Within PBE0-D3(BJ)/SMD//B3LYP-D4 with no outer waters, [Cd(H2O)7]²⁺(aq) + C10H12N2O8⁴⁻(aq) ⇌ [Cd(C10H12N2O8)(H2O)]²⁻(aq) + 6 H2O (ligand, in any protonation state: ethylenediaminetetraacetate) (remark: the same calculation in ωB97M-V/SMD missed its lab check; the method's mean absolute error on like measurements is 10.0 log units) is found to have a log10 of the binding constant at 25 °C of 42.2.
Within LDA + Kubo-Greenwood on PBEsol geometries, randomly distributed Al vacancies in Al2La (Fd-3m) (mean over directions with stationary atoms, defect-to-lattice-site ratio 5.9:100, or 9% of the aluminum positions) is found to have a residual resistivity of 95.1 μΩ cm and a residual resistivity per defect concentration of 16 μΩ cm per % of sites.
Within PBEsol ΔSCF on r2SCAN+rVV10 geometries, a surface O atom (bonded to Ti, and to Al of the adsorbate; 0.1 Å below the adsorbate-free surface's top heavy atom) beside the adsorbed product of the step O-H* + AlMe2(OiPr) → O-AlMe(OiPr)* + CH4 on hydroxylated anatase TiO2(001) surface (4.7 terminal OH/nm²) (θ = 0.78 nm⁻²) (remark: its lab check passed, but had no case like this; the real surface's full reconstruction is left out; the product may have lower forms) is found to have a core-level O 1s binding energy (from the vacuum level of the adsorbate-free surface, calibrated to one measured line) of 535.58 eV and a core-level O 1s binding-energy shift (relative to the substrate's own line) of -0.11 eV.
Within r2SCAN on HSE06 geometries, Os on Zn's site in wurtzite ZnO (P63mc) (charge +3, spin 1/2, about Cs symmetry, nucleus: Zn with 3 O at 1.89 to 1.97 Å, 3.11 Å from the atom with the most spin) is found to have a quadrupole coupling eQVzz/h of ⁶⁷Zn of 51.9 MHz and a net spin on the atom (in its Voronoi cell) of 0.011 electrons.